Computed values

[HSE06] rock-salt MgO, gallium-vacancy pair (Ga(Mg)–V(Mg)), charge 0, spin 1/2, about Cs symmetry, nucleus: Mg with 6 O at 2.01 to 2.23 Å, 2.23 Å from the atom with the most spin (remark: HSE06, which gave the structure, may spread the hole too far; the isotropic part lacks core polarization): smallest-magnitude principal value of the ²⁵Mg hyperfine tensor = 3.88 MHz, principal value of A(²⁵Mg) with the second-largest magnitude = 6.36 MHz, ²⁵Mg principal hyperfine coupling constant of largest magnitude = 6.36 MHz